Compound	System	Method	Remark	Bond length O-Si [Å]	Bond length O-Hf (to the adsorbate) [Å]
SiO2(101) (α-cristobalite, single SiOH: 4.9 nm⁻²)	surface O atom (bonded to Si, and to Hf of the adsorbate; 0.3 Å below the adsorbate-free surface's top heavy atom) beside the adsorbed product of the step O-HfCl3* + NH3 → O-HfCl2(NH2)* + HCl (earlier: HfCl4 binds at O-H and loses Cl as HCl), adsorbed at an areal density of 0.61/nm²	r2SCAN+rVV10	the product may have lower forms	1.61	1.93